Computed values

At the rev-vdW-DF2 level, the reaction Rh(C2H4)2(acac)* → Rh(C2H4)2* + acac* on Rh(211) precovered with 11.2 B per nm² (1.78 nm² cell, acac: acetylacetonate) shows a d_TS(Rh-O), breaking bond of 2.52 Å, an absolute value of the transition-state imaginary frequency, frozen slab of 36 1/cm and a q_Bader(ads) at the TS of -0.84 e.